Computed values

r2SCAN gives triclinic CsBiCuF6 (P1) a net magnetization of 0.066 T. In experiments on VOF (rutile, P42/mnm), the density is 4.46 g/cm³ (directly observed density). r2SCAN+U gives orthorhombic VOF (vanadium(III) oxyfluoride) (Pmn21) a D_calc of 4.33 g/cm3. r2SCAN+rVV10 shifted to the HSE06 gap predicts that monoclinic BSeF (C2/m) has a 589 nm refractive index for polarization 44° off the c-axis of 1.90, a principal refractive index at 589 nm (43° from a) of 2.07 and a refractive index for 589 nm light polarised parallel to the b-axis of 2.37. r2SCAN gives orthorhombic PrZr2F11 (Ibam) an EFG tensor eigenvalue Vzz for Zr of -6.41 ×10²¹ V/m², an asymmetry parameter η of the Zr EFG tensor of 0.23, an absolute value of eQV_zz/h at the zirconium nucleus of 27.3 MHz and a max. NQR freq. (Zr) of 8.09 MHz. r2SCAN+rVV10 gives orthorhombic Sr3In2Bi4 (Pnnm) a volume per atom of 35.6 Å3/atom. r2SCAN gives tetragonal NiIr4CuGa2 (P4/mmm) a product of resistivity and electron mean free path along the least favourable axis of 13.3 ×10⁻¹⁶ Ω m² and a spin polarization P of the electric current of 47 %. r2SCAN+rVV10 gives La4SiBi2 (I-42d) a N(EF) with SOC of 0.67 per eV per atom. r2SCAN+rVV10 gives Ba2Ni2Rh (R-3m) a product of resistivity and electron mean free path along the least favourable axis of 62.4 ×10⁻¹⁶ Ω m² and a spin polarization P of the electric current of -9 %.